First-principles data

## orthorhombic TiHf2NbO8 [Cmmm]
MACE-MPA-0 (machine-learned potential) results
isotropic shear modulus μ (Hill approximation): 83.12 GPa
E_VRH: 218.6 GPa
Hill-averaged Poisson ratio: 0.315
longitudinal wave speed cL in a polycrystal: 6.585 km s⁻¹
polycrystalline transverse sound velocity: 3.421 km s⁻¹
ΘD (elastic): 495.3 K